Relaxed structures from a DFT study of interstitial H near the interface of pseudomorphic Ge on Si(001)

They can include metastable forms and reference structures, such as a clean host or a free molecule. Learned potentials proposed many of the starting structures, and made any amorphous part.

A periodic cell (Ge120HSi120, net moment 1 μB), relaxed in r2SCAN:
241
Lattice="12.174 0 0 0 12.174 0 0 0 33.8162" pbc="T T T"
Ge 7.917 0.6 0.709
Ge 11.567 1.819 0.706
Ge 3.046 3.035 0.707
Ge 6.699 4.253 0.709
Ge 10.351 5.472 0.707
Ge 1.826 6.68 0.7
Ge 5.481 7.904 0.706
Ge 9.135 9.121 0.707
Ge 0.619 10.334 0.7
Ge 4.264 11.556 0.708
Ge 3.654 1.208 2.168
Ge 7.309 2.427 2.17
Ge 10.96 3.646 2.169
Ge 2.437 4.859 2.169
Ge 6.09 6.079 2.169
Ge 9.743 7.297 2.173
Ge 1.214 8.501 2.16
Ge 4.872 9.727 2.168
Ge 8.526 10.945 2.169
Ge 0.014 12.162 2.156
Ge 1.828 0.6 3.624
Ge 5.483 1.812 3.62
Ge 9.136 3.036 3.623
Ge 0.611 4.253 3.626
Ge 4.263 5.47 3.623
Ge 7.916 6.688 3.625
Ge 11.57 7.901 3.63
Ge 3.041 9.1 3.608
Ge 6.7 10.333 3.624
Ge 10.37 11.543 3.606
Ge 9.774 1.197 5.052
Ge 1.218 2.428 5.085
Ge 4.874 3.64 5.075
Ge 8.528 4.863 5.083
Ge 0.005 6.075 5.09
Ge 3.654 7.289 5.088
Ge 7.306 8.51 5.09
Ge 10.96 9.728 5.085
Ge 2.421 10.922 5.054
Ge 6.092 12.16 5.079
Ge 7.958 0.568 6.499
Ge 11.569 1.82 6.546
Ge 3.049 3.044 6.535
Ge 6.694 4.255 6.533
Ge 10.35 5.471 6.547
Ge 5.481 7.892 6.548
Ge 9.136 9.117 6.545
Ge 0.611 10.34 6.545
Ge 4.252 11.508 6.502
Ge 1.831 6.686 6.551
Ge 3.602 1.155 7.93
Ge 7.389 2.415 7.928
Ge 10.954 3.647 8.009
Ge 2.428 4.854 8.015
Ge 6.101 6.069 8.014
Ge 9.747 7.295 8.009
Ge 1.217 8.516 8.009
Ge 4.871 9.72 8.005
Ge 8.532 10.942 8.005
Ge 0.005 12.17 8.008
Ge 5.592 1.5 9.198
Ge 1.825 0.615 9.476
Ge 9.136 3.03 9.479
Ge 0.598 4.269 9.474
Ge 4.239 5.541 9.458
Ge 7.924 6.684 9.469
Ge 11.566 7.914 9.472
Ge 3.033 9.154 9.467
Ge 6.71 10.305 9.46
Ge 10.354 11.557 9.467
H 5.171 2.739 10.203
Ge 9.75 1.208 10.932
Ge 1.212 2.447 10.927
Ge 8.523 4.863 10.929
Ge 12.168 6.094 10.938
Ge 3.638 7.347 10.945
Ge 7.314 8.498 10.939
Ge 10.955 9.737 10.934
Ge 2.423 10.968 10.937
Ge 6.109 12.111 10.95
Ge 4.755 3.977 11.21
Ge 7.92 0.623 12.392
Ge 11.568 1.831 12.397
Ge 10.343 5.481 12.398
Ge 1.815 6.71 12.4
Ge 5.476 7.932 12.4
Ge 9.131 9.135 12.398
Ge 0.6 10.356 12.397
Ge 4.246 11.582 12.393
Ge 2.958 3.062 12.479
Ge 6.747 4.322 12.475
Ge 12.172 0.006 13.859
Ge 3.653 1.222 13.873
Ge 7.299 2.433 13.87
Ge 10.953 3.657 13.859
Ge 2.39 4.909 13.906
Ge 6.096 6.143 13.902
Ge 9.737 7.311 13.861
Ge 1.212 8.535 13.861
Ge 4.867 9.759 13.858
Ge 8.518 10.965 13.855
Ge 1.819 0.614 15.321
Ge 5.474 1.837 15.328
Ge 9.13 3.051 15.319
Ge 4.256 5.491 15.324
Ge 7.926 6.729 15.349
Ge 11.561 7.923 15.319
Ge 3.042 9.141 15.314
Ge 6.694 10.362 15.316
Ge 10.343 11.576 15.315
Ge 0.574 4.28 15.351
Ge 6.085 0.008 16.785
Ge 9.736 1.225 16.782
Ge 1.212 2.442 16.785
Ge 4.865 3.666 16.787
Ge 8.519 4.878 16.785
Ge 12.153 6.108 16.802
Ge 3.648 7.318 16.784
Ge 7.305 8.551 16.799
Ge 10.951 9.751 16.779
Ge 2.432 10.963 16.783
Si 7.911 0.619 18.186
Si 11.562 1.832 18.186
Si 3.039 3.051 18.185
Si 6.693 4.271 18.186
Si 10.334 5.49 18.198
Si 1.822 6.706 18.187
Si 5.475 7.925 18.187
Si 9.131 9.15 18.194
Si 0.605 10.355 18.182
Si 4.257 11.573 18.185
Si 12.171 0.006 19.54
Si 3.649 1.225 19.538
Si 7.301 2.444 19.539
Si 10.954 3.659 19.541
Si 2.431 4.878 19.538
Si 6.084 6.096 19.538
Si 9.729 7.317 19.546
Si 1.213 8.531 19.54
Si 4.866 9.748 19.541
Si 8.521 10.971 19.546
Si 1.824 0.615 20.899
Si 5.476 1.832 20.898
Si 9.128 3.05 20.9
Si 0.607 4.267 20.899
Si 4.258 5.485 20.898
Si 7.906 6.705 20.904
Si 11.561 7.92 20.901
Si 3.04 9.138 20.9
Si 6.693 10.355 20.9
Si 10.348 11.575 20.905
Si 6.085 0.006 22.259
Si 9.738 1.225 22.261
Si 1.216 2.44 22.258
Si 4.867 3.658 22.257
Si 8.519 4.876 22.258
Si 12.171 6.092 22.257
Si 3.649 7.31 22.258
Si 7.299 8.529 22.262
Si 10.954 9.745 22.26
Si 2.432 10.962 22.259
Si 7.912 0.613 23.616
Si 11.565 1.831 23.617
Si 3.043 3.047 23.616
Si 6.694 4.264 23.616
Si 10.346 5.481 23.616
Si 1.824 6.699 23.616
Si 5.474 7.917 23.618
Si 9.128 9.134 23.617
Si 0.607 10.351 23.617
Si 4.26 11.569 23.617
Si 12.172 0.003 24.976
Si 3.651 1.22 24.975
Si 7.303 2.438 24.975
Si 10.956 3.656 24.976
Si 2.433 4.872 24.974
Si 6.085 6.09 24.974
Si 9.738 7.307 24.975
Si 1.216 8.524 24.976
Si 4.867 9.742 24.976
Si 8.52 10.959 24.975
Si 1.826 0.61 26.334
Si 5.478 1.827 26.334
Si 9.13 3.044 26.334
Si 0.609 4.262 26.334
Si 4.26 5.479 26.333
Si 7.913 6.696 26.333
Si 11.565 7.914 26.334
Si 3.042 9.132 26.334
Si 6.695 10.348 26.333
Si 10.347 11.566 26.334
Si 6.087 0 27.692
Si 9.739 1.216 27.691
Si 1.217 2.434 27.692
Si 4.869 3.652 27.692
Si 8.521 4.869 27.692
Si 0 6.087 27.692
Si 3.652 7.304 27.692
Si 7.305 8.521 27.691
Si 10.956 9.739 27.692
Si 2.434 10.957 27.693
Si 11.566 1.823 29.049
Si 6.696 4.258 29.05
Si 10.348 5.475 29.049
Si 1.827 6.693 29.05
Si 5.48 7.91 29.049
Si 9.131 9.128 29.05
Si 0.609 10.346 29.05
Si 7.914 0.606 29.051
Si 3.044 3.041 29.05
Si 4.262 11.563 29.051
Si 3.653 1.214 30.41
Si 7.305 2.432 30.409
Si 10.956 3.648 30.408
Si 2.435 4.866 30.409
Si 6.088 6.083 30.408
Si 9.74 7.301 30.408
Si 1.219 8.519 30.409
Si 4.873 9.735 30.407
Si 8.523 10.953 30.409
Si 0.001 12.171 30.41
Si 1.828 0.603 31.769
Si 5.48 1.821 31.769
Si 9.131 3.038 31.769
Si 0.609 4.253 31.766
Si 4.263 5.472 31.768
Si 7.915 6.69 31.768
Si 11.567 7.908 31.767
Si 3.048 9.124 31.765
Si 6.698 10.342 31.769
Si 10.35 11.56 31.769
Si 9.741 1.211 33.122
Si 1.219 2.429 33.121
Si 4.872 3.646 33.123
Si 8.524 4.864 33.122
Si -0.001 6.078 33.116
Si 3.654 7.297 33.121
Si 7.308 8.515 33.121
Si 10.96 9.733 33.121
Si 2.441 10.948 33.117
Si 6.089 12.168 33.124

A periodic cell (Ge120HSi120, net moment 1 μB), relaxed in r2SCAN:
241
Lattice="12.174 0 0 0 12.174 0 0 0 33.8162" pbc="T T T"
Ge 7.907 0.608 0.715
Ge 11.56 1.825 0.712
Ge 3.036 3.038 0.711
Ge 6.69 4.257 0.711
Ge 10.339 5.476 0.709
Ge 1.822 6.693 0.706
Ge 5.472 7.913 0.712
Ge 9.127 9.135 0.709
Ge 0.601 10.348 0.714
Ge 4.256 11.564 0.714
Ge 12.164 0 2.177
Ge 3.645 1.215 2.177
Ge 7.297 2.434 2.178
Ge 10.941 3.648 2.172
Ge 2.42 4.864 2.167
Ge 6.078 6.083 2.169
Ge 9.735 7.307 2.166
Ge 1.215 8.517 2.168
Ge 4.863 9.737 2.177
Ge 8.515 10.956 2.177
Ge 1.817 0.605 3.633
Ge 5.47 1.825 3.635
Ge 9.122 3.037 3.638
Ge 0.59 4.263 3.625
Ge 4.246 5.47 3.618
Ge 7.908 6.7 3.616
Ge 11.566 7.905 3.622
Ge 3.034 9.13 3.631
Ge 6.689 10.346 3.634
Ge 10.338 11.568 3.638
Ge 6.087 0.001 5.093
Ge 9.719 1.211 5.109
Ge 1.193 2.437 5.079
Ge 4.861 3.656 5.085
Ge 8.521 4.882 5.075
Ge 12.163 6.084 5.095
Ge 3.639 7.292 5.076
Ge 7.301 8.516 5.085
Ge 10.964 9.73 5.073
Ge 2.427 10.956 5.095
Ge 3.016 3.058 6.53
Ge 6.699 4.274 6.525
Ge 5.466 7.893 6.529
Ge 9.144 9.12 6.526
Ge 4.255 11.567 6.549
Ge 7.893 0.601 6.582
Ge 11.554 1.822 6.559
Ge 10.338 5.47 6.557
Ge 1.818 6.698 6.55
Ge 0.596 10.349 6.554
Ge 3.589 1.225 7.979
Ge 7.268 2.46 8.002
Ge 10.933 3.64 8.022
Ge 2.416 4.871 8.011
Ge 6.076 6.08 8.005
Ge 9.726 7.301 8.008
Ge 1.198 8.52 8.012
Ge 4.826 9.703 7.979
Ge 8.51 10.911 8.002
Ge 12.144 12.164 8.022
Ge 5.386 1.903 9.415
Ge 6.671 10.234 9.415
Ge 1.802 0.603 9.479
Ge 9.106 3.016 9.49
Ge 0.593 4.256 9.477
Ge 4.246 5.49 9.472
Ge 7.906 6.678 9.473
Ge 11.551 7.909 9.475
Ge 3.02 9.138 9.474
Ge 10.315 11.564 9.492
H 7.749 0.558 9.764
Ge 6.43 0.115 10.631
Ge 1.229 2.441 10.938
Ge 4.846 3.674 10.947
Ge 8.528 4.86 10.935
Ge 12.172 6.088 10.935
Ge 3.655 7.319 10.931
Ge 7.306 8.494 10.947
Ge 10.99 9.75 10.933
Ge 2.511 10.99 10.937
Ge 9.75 1.218 10.976
Ge 4.423 11.621 12.322
Ge 11.588 1.837 12.41
Ge 3.044 3.043 12.415
Ge 6.698 4.256 12.394
Ge 10.35 5.479 12.401
Ge 1.832 6.697 12.393
Ge 5.476 7.916 12.414
Ge 9.148 9.145 12.394
Ge 0.661 10.366 12.396
Ge 7.943 0.62 12.487
Ge 3.678 1.19 13.832
Ge 4.875 9.779 13.832
Ge 0.023 0.006 13.858
Ge 7.293 2.453 13.894
Ge 10.965 3.658 13.864
Ge 2.433 4.873 13.862
Ge 6.086 6.081 13.857
Ge 9.742 7.313 13.852
Ge 1.233 8.527 13.852
Ge 8.53 10.94 13.893
Ge 1.847 0.609 15.315
Ge 5.461 1.835 15.331
Ge 9.14 3.053 15.325
Ge 0.611 4.269 15.325
Ge 4.262 5.479 15.319
Ge 7.917 6.696 15.312
Ge 11.573 7.92 15.31
Ge 3.059 9.139 15.308
Ge 6.69 10.332 15.329
Ge 10.37 11.566 15.323
Ge 6.094 0.002 16.777
Ge 9.748 1.22 16.779
Ge 1.228 2.437 16.777
Ge 4.865 3.659 16.791
Ge 8.53 4.878 16.784
Ge 0.006 6.097 16.782
Ge 3.661 7.311 16.776
Ge 7.308 8.513 16.786
Ge 10.971 9.74 16.783
Ge 2.447 10.958 16.778
Si 7.919 0.61 18.18
Si 11.574 1.829 18.181
Si 3.043 3.048 18.191
Si 6.701 4.264 18.183
Si 10.355 5.487 18.186
Si 1.834 6.703 18.182
Si 5.482 7.91 18.188
Si 9.138 9.132 18.181
Si 0.621 10.349 18.186
Si 4.27 11.567 18.184
Si 0.006 0.003 19.537
Si 3.656 1.218 19.539
Si 7.309 2.436 19.535
Si 10.961 3.655 19.536
Si 2.435 4.875 19.54
Si 6.09 6.086 19.541
Si 9.745 7.31 19.541
Si 1.226 8.524 19.541
Si 4.875 9.74 19.539
Si 8.527 10.958 19.535
Si 1.83 0.61 20.899
Si 5.483 1.827 20.897
Si 9.134 3.046 20.896
Si 0.611 4.264 20.9
Si 4.263 5.479 20.9
Si 7.917 6.698 20.899
Si 11.571 7.917 20.9
Si 3.05 9.132 20.901
Si 6.701 10.349 20.897
Si 10.353 11.567 20.896
Si 6.09 0.001 22.256
Si 9.742 1.219 22.255
Si 1.22 2.436 22.257
Si 4.871 3.652 22.258
Si 8.524 4.871 22.257
Si 0.002 6.089 22.259
Si 3.656 7.305 22.259
Si 7.307 8.523 22.258
Si 10.96 9.742 22.258
Si 2.437 10.958 22.259
Si 7.916 0.61 23.615
Si 11.567 1.827 23.616
Si 3.045 3.044 23.617
Si 6.697 4.262 23.616
Si 10.349 5.48 23.617
Si 1.828 6.697 23.617
Si 5.481 7.914 23.617
Si 9.133 9.132 23.616
Si 0.611 10.35 23.617
Si 4.264 11.567 23.616
Si 0 0.001 24.976
Si 3.653 1.218 24.976
Si 7.305 2.436 24.975
Si 10.957 3.653 24.975
Si 2.436 4.87 24.976
Si 6.088 6.087 24.976
Si 9.739 7.305 24.976
Si 1.218 8.522 24.976
Si 4.87 9.74 24.976
Si 8.523 10.958 24.975
Si 1.826 0.609 26.334
Si 5.479 1.827 26.334
Si 9.131 3.044 26.334
Si 0.609 4.261 26.334
Si 4.261 5.479 26.334
Si 7.913 6.696 26.335
Si 11.565 7.913 26.335
Si 3.043 9.131 26.334
Si 6.696 10.349 26.334
Si 10.348 11.566 26.334
Si 6.086 0 27.693
Si 9.738 1.218 27.693
Si 1.216 2.435 27.693
Si 4.869 3.652 27.694
Si 8.521 4.869 27.693
Si 12.173 6.087 27.694
Si 3.651 7.305 27.693
Si 7.302 8.522 27.694
Si 10.955 9.739 27.693
Si 2.433 10.956 27.694
Si 7.911 0.609 29.052
Si 11.564 1.826 29.051
Si 3.042 3.043 29.052
Si 6.695 4.261 29.052
Si 10.346 5.478 29.052
Si 1.824 6.696 29.052
Si 5.476 7.914 29.053
Si 9.128 9.131 29.052
Si 0.606 10.347 29.052
Si 4.259 11.565 29.052
Si 12.171 0 30.41
Si 3.649 1.216 30.411
Si 7.301 2.434 30.412
Si 10.953 3.651 30.411
Si 2.432 4.869 30.411
Si 6.084 6.086 30.411
Si 9.735 7.304 30.411
Si 1.214 8.521 30.412
Si 4.866 9.739 30.412
Si 8.518 10.956 30.412
Si 1.822 0.606 31.771
Si 5.474 1.824 31.772
Si 9.127 3.042 31.771
Si 0.605 4.26 31.77
Si 4.258 5.476 31.771
Si 7.908 6.696 31.771
Si 11.56 7.912 31.771
Si 3.039 9.131 31.772
Si 6.691 10.348 31.772
Si 10.344 11.566 31.77
Si 6.082 -0.001 33.128
Si 9.733 1.216 33.127
Si 1.212 2.432 33.124
Si 4.864 3.649 33.126
Si 8.515 4.868 33.123
Si 12.167 6.085 33.124
Si 3.649 7.303 33.123
Si 7.299 8.522 33.127
Si 10.952 9.74 33.124
Si 2.429 10.956 33.128

A periodic cell (Ge120HSi120, charge -1), relaxed in r2SCAN:
241
Lattice="12.174 0 0 0 12.174 0 0 0 33.8162" pbc="T T T"
Ge 7.91 0.607 0.72
Ge 11.563 1.825 0.719
Ge 3.037 3.043 0.713
Ge 6.692 4.256 0.719
Ge 10.346 5.482 0.711
Ge 1.825 6.691 0.716
Ge 5.476 7.903 0.713
Ge 9.129 9.128 0.716
Ge 0.613 10.345 0.711
Ge 4.258 11.564 0.72
Ge 3.648 1.221 2.179
Ge 7.302 2.432 2.185
Ge 10.95 3.657 2.175
Ge 2.436 4.867 2.182
Ge 6.083 6.082 2.183
Ge 9.733 7.301 2.182
Ge 1.222 8.521 2.178
Ge 4.867 9.728 2.174
Ge 8.518 10.952 2.182
Ge 0.005 12.168 2.175
Ge 1.824 0.611 3.639
Ge 5.462 1.847 3.637
Ge 9.126 3.068 3.635
Ge 0.603 4.261 3.631
Ge 4.263 5.461 3.644
Ge 7.913 6.676 3.642
Ge 11.567 7.914 3.627
Ge 3.046 9.127 3.641
Ge 6.689 10.332 3.633
Ge 10.354 11.559 3.628
Ge 6.073 -0.001 5.063
Ge 9.743 1.224 5.063
Ge 1.207 2.439 5.098
Ge 4.928 3.674 5.129
Ge 8.456 4.848 5.127
Ge 12.169 6.089 5.09
Ge 3.657 7.295 5.096
Ge 7.305 8.505 5.093
Ge 10.952 9.73 5.092
Ge 2.441 10.959 5.099
Ge 7.925 0.559 6.485
Ge 3.051 3.059 6.527
Ge 10.331 5.471 6.526
Ge 0.607 10.345 6.548
Ge 11.553 1.819 6.557
Ge 1.824 6.692 6.553
Ge 5.49 7.875 6.561
Ge 9.132 9.108 6.553
Ge 4.27 11.564 6.56
Ge 6.767 4.04 6.677
Ge 3.623 1.232 7.999
Ge 10.969 3.672 7.998
Ge 2.448 4.869 8.014
Ge 6.117 6.007 7.972
Ge 9.74 7.283 8.007
Ge 1.214 8.52 8.012
Ge 4.873 9.718 8.007
Ge 8.518 10.938 8.003
Ge 12.163 12.162 8.015
Ge 7.428 2.058 8.314
H 7.871 0.728 9.243
Ge 1.812 0.611 9.471
Ge 5.376 1.845 9.526
Ge 9.198 3.115 9.528
Ge 0.618 4.264 9.468
Ge 4.278 5.504 9.458
Ge 7.894 6.707 9.457
Ge 11.557 7.913 9.468
Ge 3.038 9.142 9.47
Ge 6.684 10.359 9.467
Ge 10.332 11.568 9.469
Ge 6.049 0.003 10.934
Ge 9.759 1.235 10.934
Ge 1.21 2.437 10.938
Ge -0.001 6.089 10.93
Ge 3.651 7.316 10.927
Ge 7.29 8.531 10.923
Ge 10.952 9.744 10.928
Ge 2.43 10.964 10.937
Ge 4.836 3.693 10.953
Ge 8.525 4.921 10.953
Ge 7.904 0.619 12.363
Ge 11.571 1.815 12.413
Ge 3.027 3.054 12.407
Ge 6.695 4.262 12.39
Ge 10.354 5.497 12.409
Ge 1.827 6.697 12.387
Ge 5.475 7.916 12.393
Ge 9.121 9.136 12.383
Ge 0.602 10.348 12.391
Ge 4.254 11.551 12.413
Ge 7.303 2.43 13.846
Ge 6.083 6.086 13.85
Ge 8.513 10.971 13.837
Ge 3.645 1.216 13.854
Ge 10.958 3.655 13.854
Ge 2.421 4.877 13.864
Ge 9.739 7.323 13.86
Ge 1.216 8.522 13.85
Ge 4.858 9.729 13.867
Ge 0.011 12.17 13.866
Ge 1.829 0.61 15.322
Ge 5.475 1.828 15.304
Ge 9.126 3.047 15.304
Ge 0.597 4.27 15.319
Ge 4.258 5.48 15.31
Ge 7.909 6.7 15.307
Ge 11.564 7.925 15.314
Ge 3.035 9.123 15.319
Ge 6.695 10.351 15.303
Ge 10.341 11.568 15.303
Ge 6.084 0.002 16.769
Ge 9.736 1.221 16.768
Ge 1.212 2.439 16.776
Ge 4.866 3.652 16.771
Ge 8.517 4.872 16.769
Ge 12.166 6.096 16.779
Ge 3.647 7.3 16.78
Ge 7.301 8.527 16.771
Ge 10.953 9.749 16.775
Ge 2.436 10.956 16.78
Si 7.91 0.611 18.173
Si 11.559 1.829 18.177
Si 3.04 3.045 18.177
Si 6.692 4.263 18.174
Si 10.34 5.482 18.178
Si 1.821 6.696 18.182
Si 5.476 7.916 18.177
Si 9.127 9.133 18.176
Si 0.605 10.353 18.18
Si 4.262 11.565 18.179
Si 12.171 0.004 19.534
Si 3.649 1.218 19.532
Si 7.301 2.436 19.53
Si 10.951 3.655 19.532
Si 2.43 4.869 19.535
Si 6.084 6.088 19.531
Si 9.734 7.307 19.534
Si 1.214 8.525 19.534
Si 4.869 9.74 19.534
Si 8.518 10.959 19.53
Si 1.824 0.611 20.894
Si 5.476 1.828 20.892
Si 9.126 3.045 20.892
Si 0.604 4.261 20.894
Si 4.258 5.48 20.893
Si 7.909 6.697 20.894
Si 11.562 7.914 20.893
Si 3.041 9.133 20.894
Si 6.694 10.35 20.894
Si 10.344 11.567 20.893
Si 6.084 0.002 22.253
Si 9.736 1.219 22.253
Si 1.214 2.436 22.254
Si 4.867 3.654 22.253
Si 8.518 4.871 22.253
Si 12.171 6.088 22.253
Si 3.649 7.306 22.253
Si 7.301 8.523 22.254
Si 10.953 9.741 22.253
Si 2.432 10.958 22.254
Si 7.91 0.61 23.613
Si 11.562 1.826 23.613
Si 3.041 3.045 23.613
Si 6.692 4.262 23.613
Si 10.345 5.479 23.613
Si 1.823 6.696 23.613
Si 5.475 7.914 23.613
Si 9.128 9.131 23.614
Si 0.605 10.349 23.613
Si 4.258 11.567 23.613
Si 12.17 0 24.973
Si 3.649 1.219 24.973
Si 7.301 2.435 24.973
Si 10.954 3.652 24.973
Si 2.432 4.87 24.973
Si 6.084 6.088 24.973
Si 9.736 7.304 24.973
Si 1.214 8.522 24.973
Si 4.866 9.74 24.973
Si 8.519 10.957 24.973
Si 1.823 0.609 26.332
Si 5.476 1.826 26.333
Si 9.128 3.043 26.333
Si 0.606 4.261 26.332
Si 4.258 5.479 26.333
Si 7.91 6.696 26.332
Si 11.562 7.913 26.333
Si 3.04 9.131 26.332
Si 6.693 10.348 26.333
Si 10.345 11.565 26.333
Si 6.084 0 27.694
Si 9.736 1.217 27.694
Si 1.214 2.434 27.692
Si 4.867 3.652 27.693
Si 8.519 4.869 27.693
Si 12.171 6.087 27.693
Si 3.649 7.305 27.693
Si 7.302 8.521 27.692
Si 10.953 9.739 27.693
Si 2.432 10.957 27.692
Si 7.91 0.608 29.054
Si 11.563 1.826 29.053
Si 3.041 3.042 29.052
Si 6.693 4.26 29.053
Si 10.345 5.478 29.052
Si 1.823 6.695 29.052
Si 5.476 7.912 29.052
Si 9.127 9.13 29.053
Si 0.606 10.348 29.052
Si 4.258 11.564 29.053
Si 12.172 -0.001 30.412
Si 3.65 1.216 30.413
Si 7.302 2.433 30.414
Si 10.953 3.652 30.413
Si 2.432 4.868 30.412
Si 6.084 6.086 30.412
Si 9.736 7.304 30.412
Si 1.215 8.522 30.412
Si 4.868 9.738 30.412
Si 8.519 10.956 30.414
Si 1.824 0.608 31.773
Si 5.475 1.824 31.775
Si 9.127 3.042 31.776
Si 0.605 4.261 31.773
Si 4.258 5.474 31.772
Si 7.91 6.694 31.773
Si 11.563 7.914 31.771
Si 3.043 9.128 31.772
Si 6.693 10.346 31.775
Si 10.346 11.565 31.774
Si 9.736 1.215 33.132
Si 1.212 2.434 33.128
Si 4.867 3.65 33.13
Si 8.517 4.869 33.13
Si 12.172 6.088 33.126
Si 3.65 7.3 33.126
Si 7.302 8.52 33.129
Si 10.955 9.739 33.129
Si 2.437 10.955 33.126
Si 6.085 12.172 33.132
